DFT results

| Crystal | Symmetry | Theory | Remark | Largest atom-resolved magnetic moment [μB] | Saturation magnetization [T] | Energy of the lowest non-ferromagnetic order relative to the ferromagnetic state [meV per magnetic atom] |
|---|---|---|---|---|---|---|
| Cu1 I2 O6 | P21/m, no. 11 | r2SCAN+rVV10 | the magnetic order is undecided | 0.69 | 0.09 | 0.0 |